Simulation summary

crystal & space group & case & measured & method & result \\
\hline
Mn$_2$FeAl$_3$ intermetallic & C2/m, no. 12 & - & - & r2SCAN & total magnetic moment per atom 0.0 μB/atom \\
HfNb$_5$C$_6$ (hafnium niobium carbide) & C2/m, no. 12 & dilute O dopant & - & r2SCAN & C-site substitutional solution enthalpy of O -3.36 eV; E$_{sol}$(O_C) at the solubility limit 1.22 eV; O_C defect relaxation volume ΔV$_{rel}$ 1.3 Å3 \\
Ba$_3$Bi$_2$O (barium bismuth oxide) & Cmcm, no. 63 & - & - & a learned potential, on slabs that it relaxed and DFT didn't & ⟨γ⟩_Wulff (MLIP-relaxed slabs, not DFT-relaxed) 0.508 J/m^2; area fraction of the dominant facet family in the Wulff shape (MLIP-relaxed slabs, no DFT relaxation) 24 %; flatness of the Wulff polyhedron based on surface slabs relaxed only with a machine-learned force field 1.23; elongation of the Wulff polyhedron based on surface slabs relaxed by a machine-learned force field instead of DFT 1; sphericity Ψ of the Wulff construction from slabs optimized with a machine-learned interatomic potential and not with DFT 0.96 \\
monoclinic zirconium(IV) oxide & P2$_1$/c, no. 14 & Ne in an interstitial position (Ne$_{i}$) & - & r2SCAN & Ne binding energy (one added atom) -2.55 eV; V(host + one Ne atom) − V(host) 6.0 Å3; change in total magnetization of the cell upon insertion of one Ne atom 0.00 Bohr magnetons \\
Cu5Ga9Se16 & P-4m2 & - & - & r2SCAN & average volume per atom 23 A^3/atom \\
Ca2Pd2Sb & Fdd2 & - & - & r2SCAN & total magnetic moment per atom 0.0 μB/atom \\
Ba$_2$LaBiO$_6$ (barium lanthanum bismuth oxide) & C2/m, no. 12 & - & optical gap 1.77 eV (monoclinic double perovskite, powder, diffuse reflectance) & HSE06 & calculated band gap 3.6 eV \\
Ti$_2$Ta$_2$In intermetallic & R$\bar{3}$m, no. 166 & - & - & r2SCAN & total magnetic moment per atom 0.0 μB/atom \\
Pt$_7$Ag$_3$ intermetallic & Amm2, no. 38 & N in an interstitial position (N$_{i}$) & - & r2SCAN & N binding energy (one added atom) -1.50 eV; V(host + one N atom) − V(host) 11.4 Å3; change in total magnetization of the cell upon insertion of one N atom 0.00 Bohr magnetons \\
orthorhombic calcium hafnium oxide & - & - & - & HSE06 (on a learned potential's structures, which DFT didn't relax again where its forces were small, with any size correction from that potential's own relaxations, and in HSE06's lattice) & HSE06-calculated migration energy E$_m$ of Cu_i along the easiest route 0.52 eV \\
SbB$_3$O$_6$ & C2, no. 5 & - & - & HSE06 & calculated band gap 5.4 eV \\
Mg4MnO5 & Immm & (010) surface & - & r2SCAN & surface energy per unit area 1.0 J/m^2 \\